Simulation summary

According to a mean-field microkinetic model on RPBE//rev-vdW-DF2 (worse than guessing on published processes), thermally activated (plasma-free) ALD of Ni2Al3 on Ni2Al3(10-11) with Al termination, half-cycles in the order Ni(PF3)4, Al(C2H5)3 (doses: 10 Pa for 2 s then 100 Pa for 10 s, with 5 s purges) (remark: this model missed its lab check; the cycles deposit an excess of the co-reactant's metal, with solid C favoured; the co-reactant alone keeps depositing its own metal; not yet steady) has a net areal density of Al atoms added per cycle at 400 °C of 1.6 atoms/nm² and a net areal density of Ni atoms added per cycle at 400 °C of 0.00 atoms/nm².